crystal & system & method & remark & smallest bond length between B of the adsorbate and Mo of the surface [angstrom] & smallest bond length between H of the adsorbate and Mo of the surface [angstrom] & maximum B–H bond distance in the adsorbate [angstrom] \\
\hline
BH$_3$/Mo(110) with 2.3 acac nm⁻² preadsorbed & 1.75 nm² cell, acac: acetylacetonate & rev-vdW-DF2 & the layer has a lower arrangement that the search missed & 2.27 & 1.97 & 1.29 \\